hexagonal Li₃P(101̄0)/hexagonal MoSe₂(0001) heterojunction | r2SCAN+rVV10 with HSE06 band edges | valence band offset of Li₃P with respect to MoSe₂ 0.703 eV | conduction band offset of Li₃P with respect to MoSe₂ 0.587 eV
W on a Ga₂AsP(110) substrate | r2SCAN with HSE06 band edges (remark: this method failed a lab check: a barrier's change between two contacts on one III–V crystal; this method failed a lab check: a barrier's change between two nitrides or other such compounds on Si or Ge) | Schottky barrier Φn 0.746 eV | Schottky barrier Φp 1.06 eV
monolayer SrFI stacked on monolayer MoSTe | r2SCAN+rVV10 with HSE06 band edges (remark: this method failed a lab check: barrier for holes) | valence band offset of MoSTe with respect to SrFI 2.48 eV
Ta(110) on Li-ended LiAlO2(101) (γ-LiAlO2 structure) | r2SCAN+rVV10 (remark: this method failed a lab check: a work of adhesion's change between two substrates) | work of separation 1.41 J/m² | work of adhesion (capped at twice the metal surface energy) 1.41 J/m² | angle of contact 120 deg
In₀.₀₆₂₅Al₀.₈₇₅Ga₀.₀₆₂₅Sb/AlₓGa₁₋ₓSb (x = 0.0625) heterojunction on GaSb(001) | HSE06 with spin–orbit coupling | conduction band offset of Al₀.₀₆₂₅Ga₀.₉₃₇₅Sb with respect to In₀.₀₆₂₅Al₀.₈₇₅Ga₀.₀₆₂₅Sb -0.395 eV | valence band offset of In₀.₀₆₂₅Al₀.₈₇₅Ga₀.₀₆₂₅Sb with respect to Al₀.₀₆₂₅Ga₀.₉₃₇₅Sb -0.337 eV | calculated energy gap of In₀.₀₆₂₅Al₀.₈₇₅Ga₀.₀₆₂₅Sb 1.37 eV | calculated energy gap of Al₀.₀₆₂₅Ga₀.₉₃₇₅Sb 0.640 eV
cubic Ca(100)/hexagonal BaAgP(101̄0) junction | r2SCAN+rVV10 | minimum interfacial distance 2.75 angstrom | potential step due to the interface dipole -0.678 eV
hcp Tl(0001)/rhombohedral In₅Cl₉(101̄1) junction | r2SCAN+rVV10 | minimum interfacial distance 3.25 angstrom | potential step due to the interface dipole -0.203 eV
Bi(0001) on MgO(110) (rock salt structure) | r2SCAN+rVV10 | equilibrium interfacial distance d0 2.61 angstrom
BiSr/a-HfO₂ | r²SCAN (remark: a learned potential made the glass; this method failed a lab check: effective work function on HfO₂) | metal gate effective work function 3.57 eV
Fm-3m Pt(111) on R-3m B13C2(0001) | r2SCAN+rVV10 | work of separation 5.02 J/m² | minimum interfacial distance 2.08 angstrom | work function difference (Pt minus B₁₃C₂) 0.518 eV
hexagonal Zr(101̄1)/B2 HoRh(110) junction | r2SCAN+rVV10 | work of separation 3.07 J/m² | minimum interfacial distance 2.54 angstrom | work function difference (Zr minus HoRh) -0.0134 eV
Pm-3m TiIr3(100) on P63/mmc GaSe(0001) | r2SCAN+rVV10 (remark: this method failed a lab check: work of separation) | work of separation 1.23 J/m²
F-43m SiC(110) on F-43m InP(110) | r2SCAN+rVV10 with HSE06 band edges | valence band offset of SiC with respect to InP -1.09 eV | conduction band offset of SiC with respect to InP -0.249 eV
α-W(110)/bcc Mo(110) junction, lattice match 2 | r2SCAN+rVV10 | work of separation 6.48 J/m² | minimum interfacial distance 2.72 angstrom | work function difference (W minus Mo) 0.319 eV
Pd(111)/single-layer MoTe₂ junction | r2SCAN+rVV10 with HSE06 band edges (remark: this method failed a lab check: a barrier's change between two contacts, against spectra) | Schottky barrier Φn 0.893 eV | Schottky barrier Φp 0.482 eV
ZnBe₃Te₄ in P4̄3m, #215 | r²SCAN | cell volume per atom 24.1 Å³ per atom